Ru(0001) (clean surface), tricarbonyl(trimethylenemethane)ruthenium adsorbed on a full inhibitor layer of HCOOH (bound by HCOOH → CHO2* + ½ H2; 7.6 per nm²), less one molecule per cell,, 1.57 nm² surface unit cell
functional: r2SCAN+rVV10
remark: the inhibitors move aside, over an unknown barrier
shortest distance from the molecule's O to the surface's Ru: 2.20 Å
height of the precursor's Ru above the undisturbed layer's top heavy atom: 2.6 Å
net Bader charge of the adsorbed molecule: -0.03 e